{"compound": "triclinic MgSc₂SeS₂Te", "space_group": "#1", "method": "PBEsol", "elastic Debye temperature [K]": 169.4}
{"compound": "trigonal ScAgS₂", "space_group": "#156", "method": "PBEsol", "elastic Debye temperature [K]": 271.6}
{"compound": "monoclinic B₂Al₂NAs₃", "space_group": "#5", "method": "PBEsol", "elastic Debye temperature [K]": 546.3}
{"compound": "tetragonal Mo₂SiP", "space_group": "#99", "method": "PBEsol", "elastic Debye temperature [K]": 620.1}
{"compound": "orthorhombic InGa₂SbAs₂", "space_group": "#44", "method": "PBEsol", "elastic Debye temperature [K]": 262.6}
{"compound": "triclinic AuCuInGaTe₃Se", "space_group": "#1", "method": "r2SCAN", "elastic Debye temperature [K]": 182.1}
{"compound": "CdZnSi2Sb4", "space_group": "I-4", "method": "PBEsol", "elastic Debye temperature [K]": 249.2}
{"compound": "monoclinic HfZr₂O₆", "space_group": "#8", "method": "PBEsol", "elastic Debye temperature [K]": 409.0}
{"compound": "tetragonal MgIn₂GeN₄", "space_group": "#82", "method": "PBEsol", "elastic Debye temperature [K]": 473.7}
{"compound": "Mg3CdO4", "space_group": "Cmmm", "method": "PBEsol", "elastic Debye temperature [K]": 646.1}
{"compound": "Cu2InGaO4", "space_group": "P2/m", "method": "r2SCAN", "elastic Debye temperature [K]": 407.8}
{"compound": "triclinic Ba₃Sc₂ZrS₅O₄", "space_group": "#1", "method": "MACE-MPA-0 (machine-learned potential)", "elastic Debye temperature [K]": 322.8}
{"compound": "cubic IrRhZnAl", "space_group": "#216", "method": "PBEsol", "elastic Debye temperature [K]": 424.1}
{"compound": "PdAuAgCu", "space_group": "P4mm", "method": "HSE06", "elastic Debye temperature [K]": 226.4}
{"compound": "In5AlN5As", "space_group": "P3m1", "method": "PBEsol", "elastic Debye temperature [K]": 304.7}
{"compound": "IrCu3Al2", "space_group": "Cmmm", "method": "HSE06", "elastic Debye temperature [K]": 354.8}